OFR2 gives Fe substituting for Ta (12-fold site) in Ta3B2 (P4/mbm) (1 in 18) a density of states within about 0.4 eV of the Fermi energy of 0.302 states/eV per atom, a spin polarisation near the Fermi level of 7.26 %, a total magnetization of the cell of 2.057 μB and a maximum local spin moment of 2.000 μB.
DFT (PBEsol) gives Ga substituting for Si (next to 3 Ge, 3 Mo, 2 Si and 1 Ta) in TaMo3Ge4Si4 (Pm) (6.25% Ga) a density of states within about 0.4 eV of the Fermi energy of 0.260 states/eV per atom.
r2SCAN meta-GGA gives tetragonal Pu4O4ICl3 (I4mm, No. 107) (remark: doubtful) a density of states within about 0.4 eV of the Fermi energy of 0.752 states/eV per atom and a spin polarisation near the Fermi level of 100 %.
HSE06 hybrid DFT gives Li at the Cu position in tetragonal Pd2CuIn (P4/mmm, No. 123) (1 out of 8) a density of states within about 0.4 eV of the Fermi energy of 0.205 states/eV per atom.